Calculated properties

La3MnAl3Si2 in P-62m
functional: r²SCAN
ωp: 1.84 eV
root-mean-square Fermi velocity: 2.74 ×10⁵ m/s
product of electrical resistivity ρ and carrier mean free path λ: 42.5 ×10⁻¹⁶ Ω m²

Yb4Rh7Sb6 in Im-3m
functional: r²SCAN
ωp: 1.94 eV
root-mean-square Fermi velocity: 1.30 ×10⁵ m/s
product of electrical resistivity ρ and carrier mean free path λ: 24.2 ×10⁻¹⁶ Ω m²
degree of spin polarization of the current: 19 %